Within GGA-PBEsol, In6ScLa in P4/mmm, No. 123 ((001) biaxial strain, ε = +1.2%) is found to have an average volume per atom of 24 Å^3/atom.
Within revPBE+D3(BJ), ordered In0.5Ga0.5AlO3 in R3, No. 146 (remark: doubtful: it includes the strain energy of another functional's geometry) is found to have a ΔHf of -2.3 eV per atom.